BEEF-vdW on rev-vdW-DF2 geometries run on adsorbate-free hexagonal-phase La₂O₃(0001), ordered monolayer of the sulfonic acid C12H26O3S (R-SO3H → RSO3* + H*, R = dodecyl, H* on a surface anion) (remark: not checked against measurements; a small difference, which magnifies errors; at one density or more, includes a rearrangement of the surface) finished: differential reaction energy per molecule from 2.99 to 3.74 molecules/nm² (negative = favorable) = -4.5 eV, differential reaction energy per molecule from 3.74 to 4.99 molecules/nm² (negative = favorable) = 4.3 eV
RPBE-D3//r²SCAN+rVV10 run on pyridine adsorbed on AlN(0001), with three F for every four top Al atoms, associative (non-dissociative) adsorption at 1.00 nm⁻² (remark: not checked against measurements; the slab has an unscreened polarization field; a bond of the surface opens) finished: Ead (negative values indicate attraction to the surface) = -2.17 eV
r²SCAN run on amorphous InZnO_x (In/Zn = 2/1), In atom (bonded to 4 O; to 5 O without the defect; 2.56 Å from the defect) at an O vacancy (charge +2; the missing O was bonded to 3 In and 1 Zn; nearest metals In at 2.0 Å, Zn at 2.4 Å, In at 2.5 Å, In at 2.6 Å and Zn at 3.2 Å) (remark: not checked against measurements; a learned potential made the glass; without the cell's charged background, about 0.2 eV higher per unit of positive charge; with the core hole its sign may differ) finished: ΔEB(In 1s, initial state) with respect to the pristine-film In average = 0.38 eV, initial-state In 1s core-level binding energy shift relative to the same atom in the defect-free structure = 0.23 eV
a mean-field microkinetic model on RPBE//rev-vdW-DF2 (worse than guessing on published processes) run on thermal ALD of W on W(110) from WBr5, then (CH3)2NNH2, doses: 10 Pa for 2 s then 100 Pa for 10 s, with 5 s purges (remark: this model missed its lab check; saturation is unsure, as dense layers rebuild the surface; no growth of W; that may be false, as this functional puts deposition too far uphill) finished: net areal density of W atoms added per cycle at 100 °C = 0.00 atoms/nm², net areal density of W atoms added per cycle at 200 °C = 0.00 atoms/nm²
r²SCAN+rVV10 run on bare (0001)-oriented Ru, band of the symmetric C-H stretch of CH3 bonded to O (one mode per cell) at the reacting site before the step OMe* → O* + CH3* (earlier: OMe is adsorbed alone), computational cell 1.0 nm² in area finished: mean bond length ⟨r⟩ of the stretching bonds = 1.093 Å, Cartesian force constant of the bonded pair projected onto the bond axis = 30.0 eV/Å²
r²SCAN+rVV10 with HSE06 band edges run on rhombohedral bismuth telluride, Ag dopant on a Bi site, under the most favourable growth conditions for the dopant, Δμ_Ag = -0.12 eV and Δμ_Bi = -0.67 eV relative to the elemental phases (remark: not checked against measurements) finished: energy of formation for net charge -1 with the electron chemical potential at the VBM = 1.18 eV, energy of formation for net charge -2 with the electron chemical potential at the VBM = 1.23 eV, ΔHf (EF = E_VBM + Eg/2) = 0.38 eV
r²SCAN run on bixbyite indium(III) oxide (space group Ia3̄, cubic), C dopant on an O site, spin magnetic moments of 1 and 0 μB in charge states +3 and +2, respectively (remark: it has rearranged away from the named sites; a lower state was found; one charge is never the lowest (negative U); the host also self-traps holes; from an extrapolated curve; such barriers missed their lab check, and real ones can be far lower) finished: Marcus barrier for hole capture in charge state +2 = 0.00 eV
PBEsol run on wurtzite AlN alloyed with Li and Ta at 4.17% and 4.17% of the cation sites, respectively, zero stress, single Al₄₄Li₂Ta₂N₄₈ SQS, homogeneous polarization switching via the nonpolar h-BN-like phase (remark: not checked against measurements) finished: transition-state energy for polarization switching, relative to the initial polar state = 130.0 meV per formula unit, energy difference between the reversed and initial states at fixed dopant positions = 4.4 meV per formula unit, spontaneous polarization Ps (half the switched charge along c) = 129.5 μC/cm²
RPBE on rescaled rev-vdW-DF2 geometries run on H in place of one Si atom 1.9 Å below the Si-terminated TaSi2(10-12) surface, H sits at the side of the vacancy, whose formation is included (remark: the same calculation in rev-vdW-DF2 missed its lab check on pure metals; metastable, as a structure with a displaced host atom lies over 1 eV lower) finished: energy to substitute H for Si, with H from ½ H₂(g) and Si returned to Si(s) = 2.55 eV, segregation energy ΔE_seg referenced to a like site 4.2 Å beneath the surface (negative values favour this site) = 0.12 eV
rev-vdW-DF2//r²SCAN+rVV10 run on YF₃ (bulk) (space group Pnma), etch reaction YF3(s) + 2 CH3OH(g) → YF(OCH3)2(g) + 2 HF(g) (remark: only r2SCAN+rVV10 has a lab check's verdict) finished: overall reaction energy per atom removed = 5.22 eV
HISS run on 4H-silicon carbide (space group P6₃mc, hexagonal), complex formed by a C-on-Si antisite defect and a Cl dopant on a C site, at the hexagonal C site and the quasi-cubic Si site, total magnetic moment 1 μB (charge +2) and 0 μB (charge +1), metastable state of charge +2 finished: mass-weighted lattice relaxation ΔQ between the +2 and +1 charge states = 1.19 amu^½ Å, max. atomic displacement, +2/+1 = 0.22 Å
r²SCAN run on Pr-doped polar orthorhombic ZrO₂ (Pca2₁) with Pr on 12.5% of cation sites and charge-compensating vacancies on 3.12% of O sites, σ = 0, Zr₂₈Pr₄O₆₂ SQS (one configuration), monodomain, direction 1 = longest axis, direction 3 = +P defined from the fluorite structure (remark: not checked against measurements; the polar phase is strongly distorted) finished: piezoelectric stress coefficient e33 = -0.18 C m⁻², piezoelectric stress coefficient e31 = -0.35 C m⁻², piezoelectric stress coefficient e32 = -0.67 C m⁻², piezoelectric stress coefficient e15 = 0.13 C m⁻², piezoelectric stress coefficient e24 = 0.80 C m⁻²
r²SCAN on HSE06 geometries run on bixbyite yttria, complex formed by a N dopant on an O site and interstitial H, charge -1, spin 1/2, about C1 symmetry, nucleus: Y with 6 O at 2.24 to 2.39 Å, 3.75 Å from the atom with the most spin (remark: this charge is never the stable one) finished: atomic spin population (Voronoi partitioning) = 0.143 electrons
r²SCAN on r²SCAN+rVV10 geometries run on amorphous TiSi2O6, one He atom (remark: not checked against measurements; a learned potential made the glass; in some cells counted from a lower form of the glass) finished: median diffusion barrier over 5 cells (highest point on the lowest-barrier path through the glass, relative to the lowest-energy site) = 0.30 eV
r²SCAN run on MoP (space group P-6m2), W migration by the vacancy mechanism, on Mo's site, paired with a vacancy of Mo (remark: a structure wasn't relaxed in its final electronic state) finished: net Bader charge of the W atom in the transition state = 0.98 e, magnetic moment of W at the transition state = 0 μB, relaxation volume ΔV_rel at the transition state = 3.2 Å³, d_min(W-P) at the TS = 2.29 Å, d_min(W-Mo) at the TS = 2.63 Å
ωB97M-V/SMD//B3LYP-D4 run on aqueous Si-O hydrolysis of low-k OSG (cluster model Si(CH₃)(OH)₂-OSiH₃), no added explicit water, 1 mol L⁻¹ etchant, associative reaction path (remark: this method missed its lab check) finished: reactant complex (RC) electronic energy relative to infinitely separated reactants = -19.8 kJ mol⁻¹, electronic energy of TS1 (Si–O bond formation) relative to the isolated reactants = 80.8 kJ mol⁻¹, adduct-intermediate electronic energy measured from the reactants at infinite separation = 77.2 kJ mol⁻¹, relative electronic energy of transition state 2 (Si-O scission and H transfer, separated reactants as zero) = 116.9 kJ mol⁻¹, product complex (PC) electronic energy relative to infinitely separated reactants = -1.7 kJ mol⁻¹
r²SCAN ΔSCF on r²SCAN+rVV10 geometries run on adsorbate-free β-Si₃N₄(0001), surface Si atom (bonded to 3 N, and to O of the adsorbate; 0.3 Å below the adsorbate-free surface's top heavy atom; Si-N 1.70 to 1.78 Å, Si-adsorbate O 1.71 Å) beside intact adsorbed hexafluoroacetylacetone (enol), areal coverage of 0.67 per square nanometer (remark: its lab check passed, but had no case like this; the surface is metastable, as it has a lower form; at best metastable, as a reacted form is lower) finished: EB(Si 2p3/2) (adsorbate-free surface E_vac = 0, calibrated to one experimental line) = 107.97 eV, Si 2p3/2 CLS relative to the substrate component = 1.16 eV, initial-state contribution to the Si 2p3/2 core-level shift relative to the substrate peak = 1.05 eV, relaxation contribution to the Si 2p3/2 chemical shift with respect to the substrate peak = 0.11 eV
HSE06-D3(BJ)//r²SCAN+rVV10 run on alpha-cristobalite SiO₂ (101) surface, single silanol coverage 4.9 /nm², reaction O-H* + CoCp(CO)2 → O-Co(CO)2* + CpH (first ligand exchange), slab model with a 1.63 nm² lateral cell (remark: r2SCAN+rVV10 missed its lab check on barriers; a spin crossing wasn't calculated) finished: activation energy from the adsorbed state = 1.99 eV, ΔETS with reactants at infinite separation as reference = 1.19 eV, Ea,rev (from adsorbed products) = 0.60 eV, overall activation energy, largest rise from any state to a later one, with desorption included = 1.99 eV
LAK on r²SCAN geometries run on amorphous GaZnO_x (Ga/Zn = 2/1), O atom (bonded to 2 Ga and 1 Zn; 2.07 Å from the defect) at interstitial H (charge +1; as a hydroxyl; nearest metals Ga at 2.5 Å, Ga at 2.6 Å, Ga at 2.7 Å, Zn at 2.9 Å and Ga at 2.9 Å) (remark: such values missed their lab check; a learned potential made the glass; includes a lasting rearrangement of the glass) finished: electric quadrupole coupling constant C_Q of the O-17 nucleus = 4.42 MHz
binary-encounter-Bethe (BEB) theory on G0W0 levels//ωB97X-D3(BJ) run on gaseous SbH(NEtMe)2, name: bis(ethylmethylamido)hydridoantimony (remark: not checked against measurements) finished: E(σ_max) for electron-impact ionization = 70 eV
HISS run on silicon dangling bond back-bonded to three silicon atoms near the interface of HfSiO₄ with Si(001), 0.5 Å into the Si from interface 2, the lower (001) face of Si against HfSiO4, total charge -1, reaction: Si-H + H in a bond of the channel → bare Si + H2 (remark: one path at one site in one model; the bonds that change differ from those named; the same calculation in HSE06 missed its lab check) finished: activation energy of the forward reaction = 1.59 eV, reverse activation energy = 1.15 eV, ΔE = E_final − E_initial = 0.44 eV
HSE06 on r²SCAN geometries run on zinc sulphide (space group F4̄3m, cubic), magnesium on the zinc sublattice at the Zn-core 30° Shockley partial dislocation, Burgers vector 1/6⟨112⟩, line along ⟨110⟩, glide plane (111), core structure: glide set, unreconstructed, one defect per 15.2 Å of line (remark: the same calculation in r2SCAN missed its lab check in Si) finished: binding energy to the dislocation (positive = attractive) at a Fermi level 1.05 eV above the VBM = 0.08 eV, binding energy to the dislocation (positive = attractive) at a Fermi level 2.42 eV above the VBM = 0.12 eV
DD-PBE0 on r²SCAN geometries run on an extra Mo atom in amorphous MgAl2O4, charge +4, Fermi level at mid-gap, mean over cells' lowest sites (remark: not checked against measurements; a learned potential made the glass) finished: dissolution energy with respect to a free Mo atom = -3.39 eV
LAK on r²SCAN geometries run on amorphous GaZnO_x (Ga/Zn = 5/1), Zn atom (bonded to 4 O; 3.62 Å from the defect) at an O vacancy holding one H (charge +1; as H on metal; the missing O was bonded to 3 Ga and 1 Zn; nearest metals Ga at 1.7 Å, Ga at 2.1 Å, Ga at 2.3 Å, Zn at 2.8 Å and Ga at 3.5 Å) (remark: such values missed their lab check; a learned potential made the glass) finished: ⁶⁷Zn quadrupolar coupling constant C_Q = -15.3 MHz
r²SCAN+rVV10 on rescaled rev-vdW-DF2 geometries run on single Mg_Rh defect on a site 0.7 Å under the stepped (211) surface of Rh (remark: the same calculation in rev-vdW-DF2 missed its lab check on pure metals; the slab may have a lower magnetic state) finished: Mg_Rh defect formation energy with chemical potentials from solid Mg and solid Rh = -1.62 eV, segregation energy ΔE_seg referenced to a like site 4.5 Å beneath the surface (negative values favour this site) = -1.03 eV
r²SCAN+rVV10 run on hydroxylated monoclinic HfO2(-111), with 2.3 terminal OH and 2.3 bridging OH per nm², reaction O-H* + O-WF5* → (O)2WF4* + HF (later ligand exchange; following O-H* + WF6 → O-WF5* + HF; the grafted W is bonded to two O of the surface), 1.31 nm² cell (remark: charges from the smooth valence density) finished: QTAIM charge on the reacting O atom at the transition state = -1.27 e, QTAIM charge on the reacting H atom at the transition state = 0.74 e, QTAIM charge on the reacting W atom at the transition state = 3.19 e, QTAIM charge on the reacting F atom at the transition state = -0.80 e
PBEsol ΔSCF on r²SCAN+rVV10 geometries run on hydroxylated monoclinic ZrO₂(1̄11) surface (4.5 bridging OH/nm²), Ta atom (bonded to 5 Cl, and to O of the surface) of intact adsorbed TaCl5, areal coverage of 0.75 per square nanometer (remark: its lab check passed, but had no case like this; its calibration, in a metal, may not carry over; a bond of the surface opens; less sure for a transition metal in a compound) finished: EB(Ta 4f7/2) (adsorbate-free surface E_vac = 0, calibrated to one experimental line) = 30.65 eV
transition-state theory on ωB97M-V//r²SCAN+rVV10 run on α-Al₂O₃(0001) slab with a fluorinated surface holding 10.2 F per nm², ligand transfer F* + B(CH3)3 → CH3* + BF(CH3)2, which hands CH3 to a top Al atom (originally bonded to 2 O and 2 F), periodic surface cell, 1.37 nm² in area (remark: r2SCAN+rVV10 missed its lab check on barriers; the products lie above the transition state; the starting site has a lower form) finished: log10 of the rate of passing over the activation barrier in s⁻¹ per available site, gas reactant at 1 Torr, 150 °C = -0.7, log10 of the rate of passing over the activation barrier in s⁻¹ per available site, gas reactant at 1 Torr, 250 °C = -0.5, log10 of the rate of passing over the activation barrier in s⁻¹ per available site, gas reactant at 1 Torr, 350 °C = -0.4, log10 of the rate constant (s⁻¹) from the adsorbed state at 150 °C = 7.1, log10 of the rate constant (s⁻¹) from the adsorbed state at 250 °C = 8.0, log10 of the rate constant (s⁻¹) from the adsorbed state at 350 °C = 8.6
transition-state theory on HSE06-D3(BJ)//r²SCAN+rVV10 run on bare GaP(110), reaction H2Se(g) → SeH* + H* (dissociative adsorption; SeH goes to the Ga atom and H to the P atom) at two bonded surface atoms (bare Ga and bare P), simulation box cross-sectional area: 1.25 nm2 (remark: r2SCAN+rVV10 missed its lab check on barriers) finished: log10 of the pseudo-first-order rate constant (s⁻¹) for reaction of a free site with the gas at 1 Torr and 550 °C = 4.5, log10 of the pseudo-first-order rate constant (s⁻¹) for reaction of a free site with the gas at 1 Torr and 700 °C = 4.3, log10 of the rate constant (s⁻¹) for reaction from the adsorbed state at 400 °C = 8.0, log10 of the rate constant (s⁻¹) for reaction from the adsorbed state at 550 °C = 9.0, log10 of the rate constant (s⁻¹) for reaction from the adsorbed state at 700 °C = 9.7
transition-state theory with Eckart tunneling on r²SCAN-D4//ωB97X-D3(BJ) run on the gas-phase protolysis NbH3Cp2 + HCOOH → NbH2(HCOO)Cp2 + H2 (remark: the same calculation in ωB97M-V missed its lab check on rates) finished: decadic logarithm of the reaction rate constant in cm³ per molecule per second at 100 °C in the high-pressure limit = -25.9, decadic logarithm of the reaction rate constant in cm³ per molecule per second at 200 °C in the high-pressure limit = -23.3, decadic logarithm of the reaction rate constant in cm³ per molecule per second at 300 °C in the high-pressure limit = -21.6, decadic logarithm of the reaction rate constant in cm³ per molecule per second at 400 °C in the high-pressure limit = -20.4
HSE06-D3(BJ)//r²SCAN+rVV10 run on otherwise hydrogen-terminated GaN(0001) surface with one substitutional magnesium atom on the nearest same-sublattice top-layer site not bonded to the reaction site, reaction NH2* + H* → NH3(g) (recombinative desorption) at two neighbouring top atoms (Ga-NH2 and Ga-H), θ_H = 0.75 ML, cell area 1.05 nm² (remark: r2SCAN+rVV10 missed its lab check on barriers; its electronic state is in doubt; the surface rearranged as it relaxed) finished: activation energy (largest minimum-to-saddle rise) = 0.24 eV, reverse activation barrier, largest minimum-to-saddle rise = 1.95 eV
RPBE on r²SCAN geometries run on niobium diboride (space group P6/mmm, hexagonal), diffusion of interstitial Au (remark: not checked against measurements; a lower path may be missing) finished: activation energy for migration within the (001) plane = 3.80 eV, upper-bound activation energy for migration in three dimensions = 4.49 eV, dissolution energy of Au at the rate-limiting saddle point (reference: bulk gold) = 12.57 eV, interstitial migration energy Em along a path that never takes a substitutional site = 0.07 eV